* GaSi5 (No. 164): PET-MAD-S 1.6 (machine-learned potential) (remark: doubtful: it relaxed to a cell whose proportions differ from the given one's by over 8%) lowest optical-branch frequency at the BZ center (negative for an imaginary mode) -39.52 1/cm
* BaCoF6 (No. 166): r2SCAN lowest optical-branch frequency at the BZ center (negative for an imaginary mode) -37.66 1/cm
* V3Re (No. 225): LDA N(E) within ~0.2 eV of EF 0.863 states/eV per atom, average Fermi velocity 5.147 10⁵ m/s
* Co3Si (No. 194), [0001] axis strained uniaxially by -1.2%: PET-MAD-S 1.6 (machine-learned potential) cell volume per atom 10.1 A^3/atom
* Hf3Fe2Ni (No. 123), uniaxial [100] strain of +3%, laterally clamped: HSE06 N(E) within ~0.2 eV of EF 0.555 states/eV per atom, uniaxial tensile stress (negative in compression) 8.113 GPa
* SnCdSeTe (No. 99): HSE06 formation energy per atom -0.41 eV atom⁻¹
* Ag2CaSnS4 (No. 121): HSEsol calculated electronic band gap 2.02 eV
* V2WMo2 (R-3m): r2SCAN N(E) within ~0.2 eV of EF 0.552 states/eV per atom, orientationally averaged unscreened plasma frequency 6.010 eV, bare in-plane plasma frequency ωp,ab 6.249 eV, intraband plasma frequency ωp (E ∥ c) 5.501 eV, (ρλ)_avg over directions 8.716 10⁻¹⁶ Ω m², in-plane ρλ product 8.290 10⁻¹⁶ Ω m²
* AlIn3NP3 (No. 8): r2SCAN mean nearest-neighbor distance dNN(In) 2.341 Å, mean nearest-neighbor distance dNN(Al) 1.876 Å
* Ga2Al3N3P2 (R3m), at 2.5 GPa: r²SCAN+SOC N(E) within ~0.2 eV of EF 0.056 states/eV per atom
* Li2YRhO4 (No. 10), same cell size and shape as Li2ScRhO4: SevenNet-l3i5 (machine-learned potential) (remark: without LO-TO splitting) highest Γ-point phonon frequency 573 1/cm
* Be2STe (I-42d), +2.4% biaxial strain in the (001) plane: r2SCAN calculated lowest direct bandgap 2.378 eV